First-principles data

Pb₃Bi in Pm-3m, mu star: 0.09; DFT (PBEsol); superconducting temperature by Allen and Dynes's formula with spin-orbit coupling 8.9 K; logarithmically averaged phonon energy ħω_log including SOC 4.4 meV